Calculated properties

TASK on r2SCAN geometries gives AlP (space group F-43m) doped with Be to 1.5×10²¹ cm⁻³ (6.25% substitution of Al) (periodic charge-neutral doping, pristine r2SCAN lattice constants, SOC not included) (remark: not checked against measurements) a Fermi level position below the valence band maximum of 0.204 eV and an energy difference between the conduction band edge and the Fermi level (Ec − EF) of 2.675 eV.

HSE06 on r2SCAN geometries predicts that mercury-doped InP (F-43m) with a dopant concentration of 6.1×10²⁰ atoms/cm³ (3.12% of the indium replaced) (non-SOC calculation, ordered array of charge-neutral dopants, undoped r2SCAN+rVV10 cell parameters) (remark: not checked against measurements) has a Fermi energy measured down from the top of the valence band in the dopant-free host with as many holes and a uniform neutralizing background of 0.185 eV.

TASK on r2SCAN geometries gives cadmium-doped InSb (F-43m) with a dopant concentration of 9.0×10²⁰ atoms/cm³ (6.25% of the indium replaced) (non-SOC calculation, ordered array of charge-neutral dopants, undoped r2SCAN+rVV10 cell parameters) (remark: not checked against measurements) a Fermi level position below the valence band maximum of 0.307 eV and an energy difference between the conduction band edge and the Fermi level (Ec − EF) of 0.740 eV.

r²SCAN gives ZnTe (space group F-43m) doped with N to 1.1×10²¹ cm⁻³ (6.25% substitution of Te) (non-SOC calculation, ordered array of charge-neutral dopants, undoped r2SCAN+rVV10 cell parameters) (remark: not checked against measurements) a Fermi level position below the valence band maximum of 0.203 eV and an energy difference between the conduction band edge and the Fermi level (Ec − EF) of 1.501 eV.

TASK on r2SCAN geometries predicts that gallium-doped Si₃Ge (P-4m2) containing 1.9×10²⁰ cm⁻³ of substitutional Ga_Si (0.521% of that sublattice) (chemically ordered alloy, neutral supercell dopants, site coordinated by 2 Si + 2 Ge, host r2SCAN lattice constants, mm2 site symmetry, SOC neglected) (remark: not checked against measurements; another form is close in energy, and other methods may prefer it) has a Fermi level position below the VBM in a rigid-band model of the undoped host with the same number of holes of 0.138 eV and a density of states at the Fermi energy for a rigid-band model of the pristine host with equal hole density of 2.3e+21 per eV per cm³.

TASK on r2SCAN geometries predicts that antimony-doped ZnTe (F-43m) with a dopant concentration of 5.6×10²⁰ atoms/cm³ (3.12% of the tellurium replaced) (non-SOC calculation, ordered array of charge-neutral dopants, undoped r2SCAN+rVV10 cell parameters) (remark: not checked against measurements) has a Fermi level position below the valence band maximum of 0.136 eV and an energy difference between the conduction band edge and the Fermi level (Ec − EF) of 2.662 eV.

r²SCAN gives mercury-doped InP (F-43m) with a dopant concentration of 3.1×10²⁰ atoms/cm³ (1.56% of the indium replaced) (non-SOC calculation, ordered array of charge-neutral dopants, undoped r2SCAN+rVV10 cell parameters) (remark: not checked against measurements) a Fermi energy measured down from the top of the valence band in the dopant-free host with as many holes and a uniform neutralizing background of 0.112 eV.